formula  case  method  remark  substitutional carbon energy relative to the most stable carbon state there [eV]  energy of the C interstitial relative to the lowest-energy C configuration there [eV]
C migration along the Σ5 (210)[001] symmetric tilt grain boundary in fcc Cu  -  r²SCAN  this method missed its lab check  0.34  0.00
C diffusion along the coherent interface of Cu(111) with two sheets of h-BN  matched at 1:1 surface cells, rotated by 0°, BN strained by 0.7% and 0.7%  rev-vdW-DF2  the same calculation in r2SCAN missed its lab check; an idealized interface  0.70  0.00
C diffusion along the (21-31) twin boundary in hcp Ru  -  RPBE  the same calculation in r2SCAN missed its lab check  1.25  0.00